{"formula": "Al at the (11-22)[1-100] symmetric tilt grain boundary in hcp Ru", "case": "substituting for Ru, 1.06 solute atoms per nm²", "xc": "r²SCAN", "shortest aluminum-ruthenium distance [Å]": 2.63, "Bader partial charge on the Al solute [e]": 1.96, "change in grain boundary normal expansion with respect to the clean boundary [Å]": 0.00}